DFT results

Formula  Case  Functional  Remark  Reaction threshold energy from thermochemistry at 0 K [eV]
dissociative electron attachment to gas-phase HfClBr yielding Br⁻ and HfCl  -  B2GP-PLYP-D3(BJ)//ωB97X-D3(BJ)  not checked against measurements; spin-contaminated  1.37
gas-phase ion-pair formation e⁻ + SiH2(OEt) → SiH(OEt)⁺ + H⁻ + e⁻  -  ωB97M-V//ωB97X-D3(BJ)  not checked against measurements  9.71
gas-phase dissociative electron attachment e⁻ + InMe2(OAc) → InMe(OAc)⁻ + CH3  -  PBE0-D3(BJ)//ωB97X-D3(BJ)  not checked against measurements  0.97
electron-impact ion-pair formation from gas-phase CH2FCN yielding CH2F⁺ and CN⁻  parent molecule: fluoroacetonitrile  PBE0-D3(BJ)//ωB97X-D3(BJ)  not checked against measurements  10.32
gas-phase dissociative electron attachment e⁻ + furan → C4H3O (SMILES [c]1ccoc1) + H⁻  -  B2GP-PLYP-D3(BJ)//ωB97X-D3(BJ)  not checked against measurements  4.58
the gas-phase ion-pair formation e⁻ + YCl2(NHMe) → YCl2⁻ + NHMe⁺ (rearranged) + e⁻  -  B2GP-PLYP-D3(BJ)//ωB97X-D3(BJ)  not checked against measurements  8.41
gas-phase ion-pair formation e⁻ + HfCp2(NH2) → HfCp2⁺ + NH2⁻ + e⁻  -  B2GP-PLYP-D3(BJ)//ωB97X-D3(BJ)  not checked against measurements  9.26
the gas-phase dissociative electron attachment e⁻ + Mo(NtBu)(NMe2) → Mo(NtBu)⁻ + NMe2  -  ωB97M-V//ωB97X-D3(BJ)  not checked against measurements  2.65
the gas-phase dissociative electron attachment e⁻ + GaOCl → GaCl⁻ + O  -  r²SCAN-D4//ωB97X-D3(BJ)  not checked against measurements  2.92
gas-phase dissociative electron attachment e⁻ + AlHEt → AlH⁻ + C2H5  -  ωB97M-V//ωB97X-D3(BJ)  not checked against measurements  1.53
dissociative electron capture by gaseous HCN to give CN⁻ and atomic hydrogen  parent molecule: hydrogen cyanide  PBE0-D3(BJ)//ωB97X-D3(BJ)  not checked against measurements  1.53
gas-phase dissociative electron attachment e⁻ + NbMe3 → NbMe2⁻ + CH3  -  r²SCAN-D4//ωB97X-D3(BJ)  not checked against measurements; a ground state's spin is unsure  1.92
RhCl2⁻ + OH channel of dissociative attachment to RhCl2(OH) in the gas phase  -  B2GP-PLYP-D3(BJ)//ωB97X-D3(BJ)  not checked against measurements; a ground state's spin is unsure  -1.06
dissociative electron capture by gaseous IrH2F to give IrHF⁻ and atomic hydrogen  -  PBE0-D3(BJ)//ωB97X-D3(BJ)  not checked against measurements  0.57
dissociative electron attachment to gas-phase CrO3 yielding O⁻ and CrO2  -  ωB97M-V//ωB97X-D3(BJ)  not checked against measurements; unsure, as CCSD(T) disagrees; the double hybrid and the other functionals disagree  2.44
dissociative electron attachment to gas-phase Hf(O)H2 yielding O⁻ and HfH2  -  r²SCAN-D4//ωB97X-D3(BJ)  not checked against measurements  6.53